Calculated properties

We ran LDA on GaIn5S8 (I-4) (at 4 GPa) and found that its atomic volume is 19 A^3/atom.

When Ti2RhPtAl2 (P-6m2) is calculated with r2SCAN, the atomic volume is 15 A^3/atom.

We ran r2SCAN+rVV10 on ThCr2Si2-type Co2SrSi2 and found that its atomic volume is 16 A^3/atom.

When CdCaF4 (P4/mmm) is calculated with PET-OMAD-S (machine-learned potential), the atomic volume is 13 A^3/atom.